Compound & Case & Method & Remark & Result \\
\hline
near-interface Ga vacancy with 2 added H in an amorphous Al2O3/amorphous InGaZnO4 stack & within non-crystalline InGaZnO4, 2.2 Å from interface no. 1 & TASK & one site in one model; one charge is only metastable; the glass itself may hold the carrier; includes a wider rearrangement of the stack; the same calculation in HSE06 missed its lab check & transition level above valence band of amorphous InGaZnO4 (+2/+1) -0.56 eV \\
interstitial indium near the interface between amorphous SiO2 and amorphous InGaZnO4 in model 2 & 0.6 Å inside a-SiO2 from interface 1, O coordination number 6 (q = +3) and 6 (q = +1) & HISS & one site in one model; includes a wider rearrangement of the stack; not converged with the cell's size; the same calculation in HSE06 missed its lab check & transition level above valence band of amorphous InGaZnO4 (+3/+1) 2.96 eV \\